InGaAsP (R3m); HSE06; theoretical band gap 0.71 eV
C4H14N2O7S2Zn (P-1); r2SCAN+rVV10 shifted to the HSE06 gap; long-wavelength limit of the optical refractive index n∞ 1.65; optical dielectric constant 2.72; refractive index at a wavelength of 589 nm 1.67; double refraction at long wavelengths 0.032; birefringence (λ = 589 nm) 0.034; Abbe's number 56